With PBEsol+U, we obtain for a P dopant on an O site in Ti₂N₂O (Cmc2₁) (1 out of 6) a calculated gap between filled and empty levels of 0.501 eV. Calculations on the (112̄0) surface of Si₂CGe (P3m1) (slab thickness = 5.1 Å) with DFT (PBE) yield a density of states within about 0.2 eV of the Fermi level of 0.364 states/eV per atom. With DFT (r2SCAN), we obtain for V substituting for Ti in FeB-type TiSi (Pnma) (6.25% V) a density of states within about 0.4 eV of the Fermi level of 0.399 states/eV per atom. With PET-OMat-S (machine-learned potential), we obtain for a neutral Si vacancy in TaNiSi (F4̄3m) (24-atom host supercell, chemical potentials taken from the elemental phases) a formation energy of 1.75 eV. With PET-OMat-S (machine-learned potential), we obtain for MgIn2TiN4 (P-6m2) an elastic constant C44 of 75.52 GPa, a Poisson's ratio (Hill average) of 0.348, a longitudinal speed of sound in a polycrystal of 6.044 km/s, a transverse speed of sound in a polycrystal of 2.917 km/s and an elastic Debye temperature of 408.6 K. Calculations on the (110) surface of monoclinic In₂Ge₂O₇ (slab thickness = 5.3 Å) with DFT (PBE) yield a mean distance to the nearest neighbour of 1.852 Å, a distance between the film's outermost nuclei of 4.492 Å and a shortest distance between two atoms of 1.779 Å. Calculations on an As dopant on a P site in zincblende BP (1 out of 16) with DFT (r2SCAN) yield a calculated widest gap near the Fermi level of 1.535 eV and a calculated gap between filled and empty levels of 1.535 eV. In the lab, undoped BP (zinc blende, F-43m) shows a band gap of 2.02 eV (single crystal, 298 K, indirect, photo-emf at Au contact). With DFT (PBEsol), we obtain for the (0001) surface of hexagonal CrSi₂ (slab thickness = 6.3 Å) (remark: doubtful) a surface energy of 2.18 J/m². With DFT (PBE), we obtain for the (112̄0) surface of ordered Mg₀.₅Cd₀.₅S (R3̄m) (slab thickness = 11.4 Å) a surface energy of 0.68 J/m². With DFT (PBE), we obtain for the (100) surface of LaPdRuSn₂ (I4̄m2) (slab thickness = 4.5 Å) a surface energy of 0.83 J/m². With DFT (PBE), we obtain for the (112̄0) surface of ordered Cd₀.₅Hg₀.₅S (R3m) (slab thickness = 6.3 Å) an electron affinity of 4.47 eV. Calculations on TiB (Pnma) with DFT (PBE) yield a density of states within about 0.4 eV of the Fermi level of 0.546 states/eV per atom. With PET-MAD-S 1.6 (machine-learned potential), we obtain for the (001) surface of rock-salt HfC (Fm-3m) (6.9 Å film) a surface energy of 1.88 J/m². As measured, HfC (phase not stated) has a mean surface energy of 1.825 J/m² (1773 K, multiphase equilibrium). With DFT (PBEsol), we obtain for the (101̄0) surface of hcp Hf (slab thickness = 16.6 Å) a density of states within about 0.2 eV of the Fermi level of 1.094 states/eV per atom. With DFT (PBEsol), we obtain for the (112̄0) surface of AuGaSeTe (R3m) (slab thickness = 6.4 Å) an electron affinity of 4.64 eV. Calculations on the (100) surface of tetragonal ZrO₂ (slab thickness = 9.0 Å) with DFT (PBE) yield a mean distance to the nearest neighbour of 2.065 Å, a distance between the film's outermost nuclei of 7.391 Å and a shortest distance between two atoms of 2.015 Å. Calculations on the (112̄0) surface of Ba₂PtAuAs₂ (P6̄m2) (slab thickness = 8.9 Å) with DFT (r2SCAN) (remark: doubtful: it includes the strain energy of another functional's geometry) yield a surface energy of 0.74 J/m². With DFT (PBE), we obtain for the (001) surface of PdSe₂ (Pa3̄) (slab thickness = 9.4 Å) a mean distance to the nearest neighbour of 2.475 Å, a distance between the film's outermost nuclei of 7.870 Å and a shortest distance between two atoms of 2.402 Å. With PET-OMat-S (machine-learned potential), we obtain for an In dopant on a W site in ordered W₀.₅Mo₀.₅Te₂ (P6̄m2) (1 out of 4) (remark: doubtful: it includes the strain energy of another functional's geometry) a substitution energy of 2.02 eV. Calculations on the (100) surface of PtNiGeSi (Pmn2₁) (slab thickness = 3.5 Å) with DFT (PBEsol) yield a mean distance to the nearest neighbour of 2.363 Å, a distance between the film's outermost nuclei of 2.935 Å and a shortest distance between two atoms of 2.322 Å. Calculations on a P dopant on a Ge site in ordered Sn₀.₃₇₅Si₀.₁₂₅Ge₀.₅ (P4̄3m) (25% P substitution) with DFT-LDA (remark: doubtful) yield a density of states within about 0.4 eV of the Fermi level of 0.284 states/eV per atom. With DFT (PBE), we obtain for ordered Ba₀.₂₅Sr₀.₂₅Ca₀.₅F₂ (P2/m) a shear modulus (Hill average) of 31.40 GPa, a Young's modulus (Hill average) of 82.72 GPa, a highest zone-centre vibration of the computed cell of 356.1 cm⁻¹, an energy of mixing from BaCaF4 and SrCaF4 in the R-3m structure of 5.080 meV/atom, a Poisson's ratio (Hill average) of 0.317 and a longitudinal speed of sound in a polycrystal of 5.455 km/s. With DFT (r2SCAN), we obtain for Sr₃Ti₂RuO₉ (P3̄m1) an elastic constant C13 of 123.0 GPa, an elastic constant C33 of 327.6 GPa, an elastic constant C44 of 113.4 GPa, a largest spin moment on one atom of 1.120 μB, a Poisson's ratio (Hill average) of 0.262 and a longitudinal speed of sound in a polycrystal of 7.753 km/s. With DFT (r2SCAN), we obtain for Pd₄Se (P4̄2₁c) a density of states within about 0.2 eV of the Fermi level of 0.462 states/eV per atom.